1. Pt_3 on clean TiC(100), lowest flat-lying form: r²SCAN+rVV10 min. d(Pt–Pt), intracluster 2.62 angstrom, minimum distance to surface C atoms 1.93 angstrom, Bader net charge on the supported cluster (positive = electron-deficient) -0.99 e, Hirshfeld net spin population N↑ − N↓ of the cluster 0.0 μ_B, cluster adhesion energy referenced to the unrelaxed gas-phase cluster in its supported shape (positive means bound) 10.50 eV